Calculated properties

GGA-PBEsol gives Mg2Ag2Ga2Se5I (space group Cc) (two widely spaced dopants) (remark: doubtful) an interaction energy of the pair (negative for attraction) of 0.095 eV.

r2SCAN+D3(BJ)-ATM gives In4Al7GeP12 (space group P1) (dopants on nearby sites) (remark: doubtful: the reference from which the result counts may be unsound) an interaction energy of the pair (negative for attraction) of -0.320 eV.

HSE06 hybrid DFT gives Na10Pd5S9O (space group P1) (two widely spaced dopants) (remark: doubtful: the reference from which the result counts may be unsound) an interaction energy of the pair (negative for attraction) of -0.082 eV.

PET-OMAD-S (machine-learned potential) predicts that Hf2Zr5MoC4N4 (space group Cm) (two widely spaced dopants) (remark: doubtful: the cell, or its vacuum, may be too small for this result) has an interaction energy of the pair (negative for attraction) of 0.579 eV.

r2SCAN+rVV10 predicts that Pt3BSi8P6 (space group P1) (middle pair) has an interaction energy of the pair (negative for attraction) of 0.302 eV.

r2SCAN+SOC gives ordered Hf4.5Zr6.5TaN12 (space group P31m) (dopants on nearby sites) (remark: doubtful: it includes the strain energy of another functional's geometry) an interaction energy of the pair (negative for attraction) of 0.056 eV.

DFT-LDA gives ordered Na2CaGeI0.5Cl5.5 (space group P1) (dopants on nearby sites) (remark: doubtful: it includes the strain energy of another functional's geometry) an interaction energy of the pair (negative for attraction) of 0.054 eV.

r2SCAN meta-GGA predicts that Cu7IrAl8O16 (space group C2/m) (middle pair) (remark: doubtful: the reference from which the result counts may be unsound) has an interaction energy of the pair (negative for attraction) of -0.308 eV.

HISS gives Zr2AlFe7Au2 (space group Pm) (two widely spaced dopants) (remark: doubtful: it includes the strain energy of another functional's geometry) an interaction energy of the pair (negative for attraction) of 0.572 eV.

GFN1-xTB (tight binding) gives Si35C33O2 (space group P1) (intermediate pair configuration) (remark: doubtful: it includes the strain energy of another functional's geometry) an interaction energy of the pair (negative for attraction) of -1.398 eV.

EAM (force field) predicts that PdW15 (space group R-3m) (two widely spaced dopants) has an interaction energy of the pair (negative for attraction) of -0.004 eV.

MACE-MPA-0 (machine-learned potential) predicts that Pd7PtGe4Si4 (space group Fmm2) (intermediate pair configuration) has an interaction energy of the pair (negative for attraction) of 0.009 eV.

r2SCAN meta-GGA gives La2Ti13Se12 (space group P1) (dopants on nearby sites) (remark: doubtful: the reference from which the result counts may be unsound) an interaction energy of the pair (negative for attraction) of 0.688 eV.

r2SCAN meta-GGA predicts that Co3CuAu5In6 (space group P31m) (intermediate pair configuration) (remark: doubtful: it includes the strain energy of another functional's geometry) has an interaction energy of the pair (negative for attraction) of 0.454 eV.

MACE-MPA-0 (machine-learned potential) predicts that B24C5As (space group Cm) (two widely spaced dopants) has an interaction energy of the pair (negative for attraction) of 0.092 eV.

PET-OMAD-S+D3(BJ) (machine-learned potential) predicts that Al2In13Ga9Se24 (space group P3) (far pair) has an interaction energy of the pair (negative for attraction) of -0.069 eV.